We ran PET-MAD-S 1.6 (machine-learned potential) on monoclinic ordered CdAs1.5P0.5 (C2) and found that its compression modulus is 42 GPa.

We ran hybrid DFT (HSE06) on tetragonal AlNi4CuP (P4/mmm) (remark: doubtful: it includes the strain energy of another functional's geometry) and found that its E_f is -0.48 eV/atom.